Computed values

compound & symmetry & system & theory & cell volume per atom [Å3/atom] \\
\hline
Y$_3$GaSe$_2$ & Immm, No. 71 & pressurized to 3 GPa & GGA-PBEsol & 22.7 \\